Calculated properties

Si4C (space group R3m) by LDA (remark: doubtful: it includes the strain energy of another functional's geometry) => formation enthalpy 0.27 eV atom⁻¹